{"compound": "Sn5S7", "space_group": "P-3m1", "system": "-0.8% (0001) biaxial strain", "method": "rev-vdW-DF2", "DOS within ~0.4 eV of EF [states/eV per atom]": 0.422, "average in-plane stress (σxx + σyy)/2 (tensile > 0) [GPa]": -0.711}
{"compound": "Ag6BiAsO8", "space_group": "R3", "method": "TM", "DOS within ~0.4 eV of EF [states/eV per atom]": 0.322}
{"compound": "VMo2PtSe8", "space_group": "P2/m", "method": "rev-vdW-DF2", "DOS within ~0.4 eV of EF [states/eV per atom]": 0.592, "spin polarization near the Fermi level [%]": 25.67, "maximum spin magnetic moment on a single atom [Bohr magnetons]": 1.299}
{"compound": "SrTaO3", "space_group": "I4/mcm", "method": "MS0", "DOS within ~0.4 eV of EF [states/eV per atom]": 0.234}